Simulation summary

amorphous InGaZnO$_{4}$ quenched at 270 K/ps, O atom (bonded to 4 Zn; 3.45 Å from the defect) at an O vacancy holding two H (charge +2; as one H on metal and a hydroxyl; the missing O was bonded to 1 In, 1 Ga and 2 Zn; nearest metals Ga at 1.8 Å, Zn at 2.1 Å, In at 2.3 Å, Zn at 2.5 Å and Zn at 3.3 Å)
functional: r2SCAN meta-GGA
remark: such values missed their lab check; a learned potential made the glass
C_Q(¹⁷O): 4.09 MHz
EFG asymmetry parameter η: 0.53